Computed values

Q: What does harmonic transition-state theory on rev-vdW-DF2 give for the reaction Ir(CH2CHCHCH2)(Cp)* → Ir(Cp)* + CH2CHCHCH2* on Ir(111) precovered with 5.6 NH per nm² (1.61 nm² cell) (remark: this method missed its lab check on clean surfaces' barriers; the layer has a lower arrangement that the search missed; counts from the reactant's rearranged layer; the top may be too high, as its layer is in a higher form than the reactant's; the search may have missed a lower arrangement of the layer; DFT didn't follow the whole path; may be too fast, as any rise to the separated fragments isn't counted)?
A: The log10(s_r) at 300 °C, with s_r the reactive sticking coefficient without blocking by the layer is -16.4.

Q: What does PBEsol on rescaled r²SCAN geometries give for the Si-F complex (substitutional Si and off-center substitutional F on two Mo sites) in Mo in Im-3m (108-site supercell) (remark: the same calculation in r2SCAN missed its lab check on indium's pairs in Cu and Ag; may include binding to the vacancy beside F)?
A: The binding energy (most stable structure identified, positive for attraction and negative for repulsion) is 0.328 eV.

Task: estimate the DFT (r2SCAN) result for an In atom (with a share of the trapped electrons; neighbours O at 2.15, 2.17 and 2.41 Å; nearest metal Zn at 2.99 Å; 1.99 Å from the defect) at an O vacancy holding one H (charge -1; as H on metal; the missing O was bonded to 1 In and 3 Zn; nearest metals Zn at 1.7 Å, Zn at 1.9 Å, In at 2.0 Å, Zn at 2.1 Å and Zn at 3.3 Å) in amorphous phase of In-Ga-Zn-O with 3:1:2 cation stoichiometry (remark: such values missed their lab check, which had only other elements; a learned potential made the glass; it may ionize in a larger cell; metals trap two of the electrons, and in HSE06 such forms are almost never as stable as charge +1; the sign means little, as η is near 1).
Answer: ¹¹⁵In NMR quadrupolar coupling parameter C_Q 271 MHz and η_Q 0.87

Q: What does DFT (r2SCAN) give for an O atom (bonded to 2 In and 1 Ga; 3.03 Å from the defect) at interstitial H (charge -1; as H on metal; nearest metals Ga at 1.7 Å, In at 2.3 Å, Ga at 2.9 Å, Ga at 3.2 Å and In at 3.3 Å) in a-InGaO (In:Ga = 3:1) (remark: such values missed their lab check; a learned potential made the glass; usually not the lowest form at this charge)?
A: The oxygen-17 quadrupolar coupling C_Q is 3.21 MHz and the η_Q is 0.61.

Q: What does r²SCAN+rVV10 give for a loss peak (mostly the scissor of NH2 bonded to Si) in the infrared difference spectrum (after less before, reacting groups only, field normal to the surface, 20 cm-1 line width) of the step N-HfCl(NH2)2* + NH3 → N-Hf(NH2)3* + HCl (earlier: HfCl4 binds at N-H and loses Cl as HCl, then NH3 replaces the grafted group's Cl with NH2, releasing HCl (twice)) on β-Si3N4(0001) with 6.0 NH2/nm² and 6.0 NH/nm² (1.5 nm² cell) (remark: not checked against measurements; the product may have lower forms)?
A: The lost infrared intensity, normalised to one cell and quoted for a single line of matching height is 23 km/mol.

Q: What does r²SCAN+rVV10 on rev-vdW-DF2 geometries give for an ordered monolayer of the alkene C6H12 (Ge-H* + R-CH=CH2 → Ge-CH2CH2R*, R = butyl) on Ge(111) surface whose outermost atoms are each bonded to one terminal H (3.61 molecules per nm², 1 per cell) (remark: this kind of calculation missed its lab check; such changes were mostly too negative)?
A: The work function shift ΔΦ on coating (vacuum-level step, excluding band bending) is -0.70 eV.

Q: What does DFT (PBEsol) give for wurtzite AlN doped with 8.33% Fe on the cation sites (stress-free, one quasi-random Al44Fe4N48 cell) (remark: the same calculation in r2SCAN+rVV10 missed its lab check; the gap is narrow, which makes responses unsure)?
A: The high-frequency dielectric constant perpendicular to the c axis is 5.06 and the ion-clamped dielectric constant parallel to c is 5.35.

Q: What does DFT (PBEsol) give for polar orthorhombic (Pca21) HfO2 with Y on 6.25% of the cation sites and Nb on 6.25% of the cation sites ((001) film at +2% biaxial strain, one quasi-random Hf28Y2Nb2O64 cell, uniform polarization reversal through the tetragonal structure) (remark: not checked against measurements; the tetragonal structure is no minimum here, so the path may pass by others)?
A: The ΔE between final and initial polarization states, E_final − E_initial, with dopants kept on their original sites is -2.7 meV per formula unit and the P_s = ΔP/2 along the c axis is 46.1 μC/cm².